monoclinic HfO2 (space group P21/c), C on O's site next to a vacancy of O, on the O site with 4 Hf neighbours at a mean 2.20 Å and the O site with 3 Hf neighbours at a mean 2.08 Å, net spin 1 μB at charge +3 and 0 μB at charge +2, in a metastable form at charge +3; DFT-r2SCAN (remark: it has rearranged away from the named sites; one charge is never the lowest (negative U); such values missed their lab check); free-to-bound emission linewidth at 0 K (electron capture in charge state +3) 0.47 eV